DFT results

With DFT-r2SCAN, we obtain for SV$_3$ in P4$_2$/nbc a F$_{vib}$(50 K) of 49 meV/atom, a F$_{vib}$(100 K) of 47 meV/atom, a F$_{vib}$(200 K) of 37 meV/atom, a F$_{vib}$(298 K) of 18 meV/atom, a F$_{vib}$(600 K) of -80 meV/atom and a F$_{vib}$(1000 K) of -269 meV/atom. Calculations on holes in BaBi2Nb2O9 in I4/mmm with HSE06 with spin–orbit coupling yield a thermoelectric power (TEP) at 600 K with doping of 1e+18 per cubic centimetre of 720 uV/K, a thermoelectric power (TEP) at 600 K with doping of 1e+19 per cubic centimetre of 522 uV/K, a thermoelectric power (TEP) at 600 K with doping of 1e+20 per cubic centimetre of 326 uV/K and a thermoelectric power (TEP) at 600 K with doping of 1e+21 per cubic centimetre of 141 uV/K. With r2SCAN+U, we obtain for Fe$_2$LaO$_6$Sn in P1 a square root of the a-axis mean-square displacement of La at 298 K of 0.080 angstrom, an rms displacement u$_{rms}$ of La along [010] at T = 298 K of 0.083 angstrom, an rms displacement of La along c at 298 K of 0.086 angstrom, a square root of the a-axis mean-square displacement of Fe at 298 K of 0.071 angstrom, an rms displacement u$_{rms}$ of Fe along [010] at T = 298 K of 0.073 angstrom and an rms displacement of Fe along c at 298 K of 0.077 angstrom. Calculations on ordered BaTe$_{0.5}$Se$_{0.5}$ in R$\bar{3}$m with r2SCAN+rVV10 yield an rms displacement of Ba along c at 298 K of 0.109 angstrom, a root-mean-square displacement of barium perpendicular to the c axis at 298 K of 0.109 angstrom, an rms displacement of Te along c at 298 K of 0.109 angstrom, a root-mean-square displacement of tellurium perpendicular to the c axis at 298 K of 0.111 angstrom, an rms displacement of Se along c at 298 K of 0.113 angstrom and a root-mean-square displacement of selenium perpendicular to the c axis at 298 K of 0.111 angstrom.